DFT results

- 4H-SiC, defect pair of an Al-for-Si substitution and a vacant C site, 4H polytype, charge 0, spin 1/2, on the hexagonal site of C and the quasi-cubic site of Si, about Cs symmetry, nucleus: Si with 3 C at 1.87 to 1.90 Å, 3.22 Å from the atom with the most spin, mean of 2 alike: DD-PBE0 on HSE06 geometries (remark: the isotropic part lacks core polarization) isotropic hyperfine interaction with the ²⁹Si nucleus -65.7 MHz, b(²⁹Si) (A∥ = a + 2b) -9.92 MHz
- diamond cubic Si, Si self-interstitial, charge +1, spin 1/2, about C3v symmetry, nucleus: Si with 4 Si at 2.35 to 2.37 Å, 4.49 Å from the atom with the most spin, mean of 3 alike: HSE06 hybrid DFT (remark: this charge is never the stable one; the isotropic part lacks core polarization) isotropic hyperfine interaction with the ²⁹Si nucleus -59.9 MHz, b(²⁹Si) (A∥ = a + 2b) -2.45 MHz
- α-quartz SiO2, defect pair of interstitial F and interstitial H, charge -1, spin 1/2, about C1 symmetry, nucleus: Si with 4 O at 1.66 to 1.72 Å and 1 F at 1.70 Å, 2.18 Å from the atom with the most spin: HSE06 hybrid DFT (remark: this charge is never the stable one; the isotropic part lacks core polarization) isotropic hyperfine interaction with the ²⁹Si nucleus 17.8 MHz, b(²⁹Si) (A∥ = a + 2b) -0.92 MHz
- β-Si3N4 in P63/m, P on Si's site next to P on Si's site, charge -1, spin 1/2, about C1 symmetry, nucleus: Si with 4 N at 1.73 to 1.76 Å, 2.99 Å from the atom with the most spin: r2SCAN on HSE06 geometries (remark: this charge is never the stable one; the isotropic part lacks core polarization) isotropic hyperfine interaction with the ²⁹Si nucleus -35.2 MHz, b(²⁹Si) (A∥ = a + 2b) -1.63 MHz
- Si2N2O in Cmc21, Sb-for-Si substitution, charge 0, spin 1/2, about C1 symmetry, nucleus: Si with 1 O at 1.63 Å and 3 N at 1.69 to 1.72 Å, 3.07 Å from the atom with the most spin: PBEsol on HSE06 geometries (remark: the isotropic part lacks core polarization) isotropic hyperfine interaction with the ²⁹Si nucleus 6.53 MHz, b(²⁹Si) (A∥ = a + 2b) -0.84 MHz